Computed values

We ran r²SCAN ΔSCF on r²SCAN+rVV10 geometries on a surface Ir atom (bonded to H and 9 Ir; 1.2 Å below the adsorbate-free surface's top heavy atom) beside reacted HCl (split into Cl (on Ir) and H (on Ir)) on Ir(111) surface with a 1/4 ML (2×2) oxygen overlayer in fcc hollow sites (surface coverage 0.98 nm⁻²) (remark: other products may be lower) and found that its Ir 4f7/2 binding energy (referenced to the Fermi level, calibrated to one measured line) is 60.41 eV, its Ir 4f7/2 binding energy shift relative to the substrate peak is -0.40 eV, its initial-state term of ΔEB(Ir 4f7/2) relative to the substrate line is -0.60 eV and its final-state relaxation term in BE(Ir 4f7/2) − BE(substrate Ir 4f7/2) is 0.20 eV.